Computed values

[OFR2] RhIrSi₂ [P2₁/m], +0.5% biaxial strain in the (010) plane: volume = 14 A^3/atom
[PET-OMat-S (machine-learned potential)] MoZnF₆ [R3̄]: volume = 15 A^3/atom
[PET-MAD-S 1.6+D3(BJ) (machine-learned potential)] B2ClBr5 [Pm]: volume = 29 A^3/atom
[SevenNet-0 (machine-learned potential)] Al₁₀Ga₂AsP₇Sb₄ [Cm]: volume = 24 A^3/atom